Calculated properties

Formula & Space group & System & Theory & Remark & Result & experiment \\
\hline
GaIn3O6 & R3 & neutral F interstitial, 40-atom cell, from the pure elements & DFT (PBEsol) & - & defect formation energy 0.87 eV & - \\
PdSeS(001) surface & P2_1/c & d_slab = 8.7 Å & DFT (PBEsol) & - & nearest-neighbor distance averaged over all atoms 2.273 Å; film thickness measured between the outermost atomic centers 7.736 Å; shortest interatomic contact 2.049 Å & - \\
ordered CdTe0.25Se0.75 & P-43m & - & DFT (PBE) & - & computed bandgap 0.39 eV & - \\
ZnMgCd2Se4 & Pm & - & DFT (PBEsol) & - & longitudinal sound velocity vl (polycrystalline) 3.899 km s⁻¹; polycrystalline transverse sound velocity 1.842 km s⁻¹; θD from elastic constants 207.9 K & - \\
Li2AgCuH4O4 & P2 & - & MS2 & - & computed widest band gap in the vicinity of the Fermi level 1.397 eV; computed HOMO-LUMO gap 1.397 eV & - \\
HfSn3O8 & C222 & V substituting for Sn (site 2 of 2), 1 in 12 & DFT (PBEsol) & - & computed widest band gap in the vicinity of the Fermi level 2.195 eV; computed HOMO-LUMO gap 0.119 eV & - \\
TaSnTiS6 & P3m1 & - & SCAN & - & average DOS within approximately ±0.4 eV of the Fermi level 0.239 states/eV per atom & - \\
Zn4Hg4SeS3Te4 & Pm & - & PET-MAD-S 1.6 (machine-learned potential) & - & highest zone-center phonon frequency of the computed cell 303.0 cm^-1; alloy formation enthalpy from the R3m parent compounds HgZnSTe and HgZnSeTe -2.040 meV/atom & - \\
ferroelectric lithium niobate(11-20) surface & - & d_slab = 5.2 Å & HSE06@PBE & - & computed bandgap 5.29 eV & bulk LiNbO3 (R3c): band gap = 4.0 eV (approximate value) \\
NbTaLi2O6(11-20) surface & R-3 & d_slab = 10.4 Å & HSE06@PBE & doubtful: the cells may differ in a second way, such as a distortion that only some of them made, so their differences needn't come from the stated change & ionization potential 8.02 eV & - \\
HfN & P63/mmc & (10-10) surface, 5.4 Å film & PW91 & - & average DOS within approximately ±0.2 eV of the Fermi level 0.292 states/eV per atom & - \\
LiIrAl2 & Fm-3m & neutral Ir vacancy, 32-atom cell, from the pure elements & DFT (PBE) & - & defect formation energy 3.18 eV & - \\